Simulation summary

According to DFT-r2SCAN, Ba2ZnGe2OS6 in P-421m has a net magnetic moment μ of 0.00 μ_B/atom.